Q: What does r2SCAN molecular dynamics give for one impact of a neutral 15 eV He atom on bare W(100) slab (incident along the normal, on a line that passes 0.35 Å from W 1.5 Å below the top and 1.87 Å from W 3.1 Å below the top, slab at 0 K) (remark: one trajectory, not a mean)?
A: The He projectile depth at deepest penetration (from the topmost host atom, positive downward) is 0.47 Å, the minimum projectile–W distance along the trajectory is 1.15 Å and the maximum E_recoil over all W atoms of the slab is 0.87 eV.